| Compound | System | Method | Remark | Mean optical permittivity |
|---|---|---|---|---|
| tetragonal (P42/nmc) Hf0.25Zr0.75O2 with La on 12.5% of the cation sites and compensating vacancies on 3.12% of the O sites | stress-free, one quasi-random Zr21Hf7La4O62 cell | DFT-r2SCAN | not checked against measurements; the tetragonal cell is distorted, and is tetragonal only on average | 4.89 |
| anion-site S-doped P21/c monoclinic Hf0.5Zr0.5O2 at 1.56% of anion sites | stress-free, one quasi-random Hf16Zr16O63S cell | DFT-HSE06 | not checked against measurements | 4.50 |
| polar orthorhombic (Pca21) Hf0.5Zr0.5O2 with Na on 6.25% of the cation sites and compensating vacancies on 4.69% of the O sites | stress-free, one quasi-random Hf15Zr15Na2O61 cell | DFT-PBEsol | not checked against measurements | 5.11 |
| polar o-Hf0.5Zr0.5O2 co-doped with cation-site Al (6.25%) and anion-site Cl (3.12%) | stress-free, one quasi-random Hf15Zr15Al2O62Cl2 cell | DFT-HSE06 | not checked against measurements | 4.47 |
| polar orthorhombic (Pca21) HfO2 with Sc on 9.38% of the cation sites and V on 9.38% of the cation sites | stress-free, one quasi-random Hf26Sc3V3O64 cell | DFT-HSE06 | not checked against measurements | 4.58 |
| charge-compensated Tb-doped tetragonal Hf0.5Zr0.5O2 (P42/nmc) with Tb on 18.8% of cation sites and vacancies on 4.69% of O sites | stress-free, one quasi-random Hf13Zr13Tb6O61 cell | DFT (LDA) | not checked against measurements; the tetragonal cell is distorted, and is tetragonal only on average; nearer to cubic than to tetragonal | 5.18 |
| t-ZrO2 (space group P42/nmc) co-doped with 6.25% La and 6.25% Sc on cation sites plus 3.12% compensating V_O per O site | stress-free, one quasi-random Zr28La2Sc2O62 cell | DFT (LDA) | not checked against measurements; the tetragonal cell is distorted, and is tetragonal only on average; the cell is held, and may deform if free | 5.46 |
| polar orthorhombic (Pca21) Hf0.5Zr0.5O2 with Gd on 6.25% of the cation sites, Si on 3.12% of the cation sites and compensating vacancies on 1.56% of the O sites | stress-free, one quasi-random Zr15Hf14Gd2SiO63 cell | DFT-HSE06 | not checked against measurements | 4.45 |
| monoclinic HfO2 of space group P21/c doped with La (3.12% of cation sites) and Y (3.12% of cation sites), compensated by vacancies on 1.56% of O sites | stress-free, one quasi-random Hf30LaYO63 cell | DFT (LDA) | not checked against measurements | 4.95 |
| monoclinic (P21/c) Hf0.75Zr0.25O2 with Gd on 12.5% of the cation sites and compensating vacancies on 3.12% of the O sites | stress-free, one quasi-random Hf21Zr7Gd4O62 cell | DFT-HSE06 | not checked against measurements | 4.23 |
| polar orthorhombic (Pca21) Hf0.25Zr0.75O2 with Gd on 6.25% of the cation sites and compensating vacancies on 1.56% of the O sites | stress-free, one quasi-random Zr23Hf7Gd2O63 cell | DFT-PBEsol | not checked against measurements | 5.35 |